{"compound": "beta-LiFePO4", "system": "P(Li)^{×}, supercell size: 28 atoms", "method": "r2SCAN+rVV10", "total spin magnetic moment of the cell [Bohr magnetons]": 16, "highest spin magnetic moment among all atomic sites [Bohr magnetons]": 3.588}
{"compound": "TaNb2MoS8", "space_group": "P-6m2, no. 187", "system": "Nb(i)^{×}, supercell size: 48 atoms", "method": "HSE12s", "total spin magnetic moment of the cell [Bohr magnetons]": 3.233, "highest spin magnetic moment among all atomic sites [Bohr magnetons]": 0.605}